{"compound": "Pt2Te2Se3S5", "space_group": "P1", "method": "LDA", "remark": "doubtful: it includes the strain energy of another functional's geometry", "mixing enthalpy with respect to C2/m PtTeSe4 and C2/m PtTeS4 [meV per atom]": -0.623}